Formula & Symmetry & System & measured & Method & Remark & Result \\
\hline
cubic Al (132) surface & Fm3̄m, #225 & unreconstructed (111) vicinal & Al (Fm-3m): work function 4.1 eV (gate electrode metal) & LDA on rescaled PBEsol geometries & not checked against measurements & WF 4.30 eV \\
bare Cu(111) & - & reaction Ru(EtCp)2 → C14H17Ru* + H* (by C-H scission; Ru(EtCp)2 = bis(ethylcyclopentadienyl)ruthenium) at a full inhibitor layer of 2,2,6,6-tetramethyl-3,5-heptanedione (enol) (bound by Hthd → C11H19O2* + ½ H2; 1.3 per nm²), 1.48 nm² cell, gas at 10 Pa & - & transition-state theory on r²SCAN+rVV10 & not checked against measurements; assumes that the H is carried off; the inhibitors move aside, over an unknown barrier; with estimated vibrations & log10 of the site-normalised net rate (s⁻¹) at 150 °C, parallel reactions not considered -7.3; log10 of the site-normalised net rate (s⁻¹) at 250 °C, parallel reactions not considered -6.0; log10 of the site-normalised net rate (s⁻¹) at 350 °C, parallel reactions not considered -5.1 \\